Calculated properties

Compound  Symmetry  Theory  Remark  Mean density of states in a window of roughly ±0.2 eV centred on EF [states/eV per atom]
Ca₅Mg  C2/m, #12  HSEsol  doubtful: it relaxed to a cell whose proportions differ from the given one's by over 8%  0.849